First-principles data

compound & space group & method & shortest bond length from Be to its first coordination sphere [Å] & longest Be–neighbour distance in the first coordination sphere [Å] \\
\hline
Be2HgZnTeSe3 & Cm, monoclinic & r2SCAN meta-GGA & 2.244 & 2.513 \\